Calculated properties

| crystal | space group | functional | formation energy per atom [eV/atom] |
|---|---|---|---|
| Mn$_2$AgCl$_6$ | P-31m | r2SCAN+U | -1.25 |
| C$_7$H$_9$Cl$_3$GaN | P-1 | r2SCAN+rVV10 | -0.38 |
| ScHf3Mn8 | Cm | r2SCAN meta-GGA | -0.14 |
| Mo$_3$Ti$_4$ | Cm | r2SCAN meta-GGA | -0.07 |
| Li2ScPuSe4 | P2/m | r2SCAN meta-GGA | -1.77 |
| Cs2NiH4F10 | P21/c | r2SCAN+U | -2.08 |
| HfHgS$_2$ | R3m | r2SCAN+rVV10 | -1.31 |
| AlPt$_3$Ca$_2$ | R-3m | r2SCAN meta-GGA | -1.11 |
| AlCrB | Cmcm | r2SCAN meta-GGA | -0.33 |
| AlIr$_2$Mg | Fm-3m | r2SCAN meta-GGA | -0.76 |
| Zn$_2$CuRhCa$_4$ | P-6m2 | r2SCAN+rVV10 | -0.24 |
| CuNaPO$_4$ | P2$_1$/c | r2SCAN meta-GGA | -1.98 |
| SnPt$_6$Ge | P4/mmm | r2SCAN meta-GGA | -0.30 |
| MoLiF$_4$ | P2$_1$/c | r2SCAN+U | -2.91 |
| Zr2NiRh5 | Pbam | r2SCAN meta-GGA | -0.69 |
| CuV3(PO4)6 | R3 | r2SCAN meta-GGA | -2.20 |
| Mn$_2$La$_2$Si$_2$N | C2/m | r2SCAN meta-GGA | -0.85 |
| YBa$_5$Se$_6$ | C2/m | r2SCAN+rVV10 | -2.31 |
| Rh$_3$EuC | Pm-3m | r2SCAN meta-GGA | -0.28 |
| V2Pd8Cu | C2/m | r2SCAN meta-GGA | -0.20 |
| FeZnO$_3$ | P-1 | r2SCAN+U | -1.43 |
| GaCa$_2$Sr | Pnma | r2SCAN meta-GGA | -0.28 |
| OsBa$_2$RbO$_6$ | P2$_1$/c | r2SCAN meta-GGA | -2.08 |
| Mg$_2$Li$_2$Si$_4$O$_{11}$ | P-1 | r2SCAN meta-GGA | -2.94 |